First-principles data

Formula & Symmetry & System & Method & Remark & Result \\
\hline
Pb$_2$CdSeTe$_2$ (1 1 0) surface & C2/m & slab thickness = 12.5 Å & HISS & - & computed smallest direct gap 1.762 eV \\
Pd4CuIn & C2/m & Pt substituting for Pd (next to 2 Cu, 3 In and 7 Pd), 1 in 24 & PBEsol & - & density of states within about 0.4 eV of the Fermi level 0.606 states/eV per atom \\
Pb3SnSe3Te & Amm2 & neutral Se vacancy (next to 4 Pb and 2 Sn), 32-atom cell, from the pure elements & LDA & doubtful: it includes the strain energy of another functional's geometry & formation energy 2.61 eV \\
Ga$_7$As$_5$Sb$_2$ & Imm2 & - & PBE0-1/3+SOC & - & computed widest gap near the Fermi level 1.672 eV; computed gap between filled and empty levels 1.672 eV \\
MnSe & I-4m2 & neutral Se vacancy, 32-atom cell, Se-rich & PET-OMat-S (machine-learned potential) & doubtful & formation energy 3.89 eV \\
calcium rhodium boride CaRh$_2$B$_2$ & Fddd & - & HSE06 & - & computed band gap 0.00 eV \\
Hf-Zr-In compound HfZr$_5$In$_6$ & Immm & Ta on the Zr site (site 3 of 3), 1/15 substitution & PET-OMat-S (machine-learned potential) & - & substitution energy 1.11 eV \\
tungsten diarsenide & C2/m & neutral W interstitial, 36-atom host supercell, W-rich regime & PET-MAD-S 1.6 (machine-learned potential) & - & formation energy 3.94 eV \\